{"formula": "amorphous gallium-zinc oxide (2:1 Ga:Zn)", "case": "O atom (bonded to 1 Ga and 2 Zn; 3.02 Å from the defect) at an O vacancy (charge +2; the missing O was bonded to 3 Ga and 1 Zn; nearest metals Ga at 2.4 Å, Ga at 2.4 Å, Ga at 2.5 Å, Zn at 2.7 Å and Zn at 3.0 Å)", "xc": "HSE06 on r2SCAN geometries", "remark": "such values missed their lab check; a learned potential made the glass; includes a lasting rearrangement of the glass", "¹⁷O quadrupolar coupling constant C_Q [MHz]": 5.55}
{"formula": "diffusion of subsurface C toward the Al-terminated NiAl(100) surface", "case": "1.5 C/nm², subsurface (≤ 2.15 Å deep) → surface, most stable site of each", "xc": "r2SCAN+rVV10 on rescaled rev-vdW-DF2 geometries", "remark": "not checked against measurements; a host atom moved far off its site; metastable, as a structure with a displaced host atom lies lower; a lower minimum on the inner side makes the barrier from there higher; the saddle leads to a state with a displaced host atom; not the effective barrier, as the route passes a lower minimum that would trap the atom", "energy of the saddle point relative to the starting site, without zero-point energy [eV]": 0.00}
{"formula": "breaking of the boron–oxygen bond of BF2–OSi(OH)3, a molecular model of borosilicate glass, by the F⁻ anion in water", "case": "explicit solvation by 3 further H2O, 1 mol dm⁻³ etchant, by an associative mechanism", "xc": "ωB97M-V/SMD//B3LYP-D4", "remark": "this method missed its lab check; the vibrations don't confirm a saddle", "ΔG‡ at 25 °C (maximum rise in G from the reactants or any prior on- or off-path minimum) [kJ mol⁻¹]": 96.6, "log10 of the pseudo-first-order Eyring rate constant per bond in s⁻¹ at 25 °C and 1 mol/L etchant": -4.1, "dilute-limit log k at 25 °C (k = second-order Eyring rate constant per bond in M⁻¹ s⁻¹)": 9.3}
{"formula": "SiCl2I2 adsorbed on the Co/Si termination of CoSi2(110)", "xc": "r2SCAN+rVV10//rev-vdW-DF2", "remark": "the same calculation in rev-vdW-DF2 missed its lab check on binding energies", "adsorption Gibbs free energy ΔG_ads(T, p) at T = 200 °C and p = 10 Pa, harmonic approximation [eV]": 0.28, "adsorption Gibbs free energy ΔG_ads(T, p) at T = 300 °C and p = 10 Pa, harmonic approximation [eV]": 0.54, "adsorption Gibbs free energy ΔG_ads(T, p) at T = 400 °C and p = 10 Pa, harmonic approximation [eV]": 0.80}
{"formula": "(In, Ta) co-doped BaTiO3 perovskite (1 In and 1 Ta on Ti sites per 8 f.u.)", "case": "stress-free monoclinic Cm phase, most stable ordering found, pseudocubic frame with a ≤ b ≤ c", "xc": "PBEsol on r2SCAN+rVV10 geometries", "remark": "not checked against measurements", "average oxygen Born charge along a [e]": -2.94, "mean oxygen dynamical effective charge along the b axis [e]": -2.94, "average Born effective charge of O along the c axis [e]": -2.76}
{"formula": "gaseous HCOOMe", "case": "name: methyl formate", "xc": "binary-encounter-Bethe (BEB) theory on G0W0 levels//ωB97X-D3(BJ)", "remark": "not checked against measurements", "100 eV total electron ionisation (EI) cross-section [Å²]": 8.00, "200 eV total electron ionisation (EI) cross-section [Å²]": 6.75, "500 eV total electron ionisation (EI) cross-section [Å²]": 4.15, "1000 eV total electron ionisation (EI) cross-section [Å²]": 2.56}
{"formula": "amorphous indium-zinc oxide (2:1 In:Zn)", "case": "O atom (bonded to 2 In and 2 Zn; 2.99 Å from the defect) at two interstitial H from a split H2 (charge 0; as one H on metal and a hydroxyl; the metals nearest to either H are Zn at 1.6 Å, Zn at 1.7 Å, In at 2.6 Å, Zn at 2.6 Å and In at 2.6 Å)", "xc": "DFT (r2SCAN)", "remark": "such values missed their lab check; a learned potential made the glass", "¹⁷O quadrupolar coupling constant C_Q [MHz]": 1.80, "asymmetry parameter η of the electric field gradient tensor": 0.06}
{"formula": "p(2×2) asymmetric-dimer reconstruction of clean Si(100)", "case": "C atom (in C4H10N; bonded to 2 H, N and C; one of 2 alike) of reacted Ta(NtBu)(NEt2)3 (split into C12H29N3Ta (on Si) and C4H10N (on Si)), at a coverage of 0.42/nm²", "xc": "PBEsol ΔSCF on r2SCAN+rVV10 geometries", "remark": "its lab check passed, but had no case like this; other products may be lower", "E_B(C 1s) (adsorbate-free surface E_vac = 0, calibrated to one experimental line) [eV]": 290.42}
{"formula": "rearranged form of amorphous SiO2 with free OH, then modified (added HCl: 2.8 per nm²)", "case": "recoil ejection of H2O from the surface, kick along the outward normal to the group H2O as a whole, which has no covalent bonds to the surface and whose O lies 0.83 Å below the highest atom, 1.45 nm² cell at 0 K", "xc": "r2SCAN+rVV10 on r2SCAN geometries", "remark": "not checked against measurements; a learned potential made the glass", "neutral H2O removal energy at frozen geometry [eV]": 1.10}
{"formula": "bilayer of α-In2Se3-type Ga2Te3 (fourfold side down) in AbBcA BcCaB stacking", "case": "anion positions in capital letters, lowest atomic plane first", "xc": "DFT (LDA)", "remark": "not checked against measurements; rough, as the gap is nearly or fully closed; a layer's own planes slip at some shifts, so it may keep its form only by symmetry", "perpendicular distance between facing atomic planes of neighbouring layers [Å]": 3.016, "out-of-plane potential difference (top minus bottom, in vacuum) [mV]": -915.8, "interlayer shear frequency ω_S in the rigid-layer model [1/cm]": 15.8, "rigid-layer compressional mode frequency [1/cm]": 21.8}
{"formula": "amorphous indium-gallium oxide (1:2 In:Ga)", "case": "Ga atom (neighbours O at 1.85, 1.85, 1.85 and 1.87 Å; nearest metal Ga at 2.94 Å; 2.57 Å from the defect) at an O vacancy (charge +2; the missing O was bonded to 3 Ga; nearest metals Ga at 2.2 Å, Ga at 2.6 Å, Ga at 2.6 Å, Ga at 3.1 Å and Ga at 3.2 Å)", "xc": "LAK ΔSCF on r2SCAN geometries", "remark": "not checked against measurements; a learned potential made the glass; includes a lasting rearrangement of the glass; without the cell's charged background, about 0.2 eV higher per unit of positive charge", "ΔE_B(Ga 2p) with respect to the pristine-film Ga average [eV]": 0.53}
{"formula": "LaF3(s)", "sg": "P-3c1", "case": "etch reaction LaF3(s) + 3 iPrOH(g) → La(OiPr)3(g) + 3 HF(g)", "xc": "HSE06-D3(BJ)//r2SCAN+rVV10", "remark": "only r2SCAN+rVV10 has a lab check's verdict", "overall reaction energy, normalised to the number of atoms removed [eV]": 6.17}